In2S2Te [Cc] by PBEsol (remark: doubtful) -> total (electronic + ionic) dielectric constant 13.9
PbCdSe$_{2}$ [Pmc2$_{1}$, no. 26] by PBEsol -> total (electronic + ionic) dielectric constant 13.4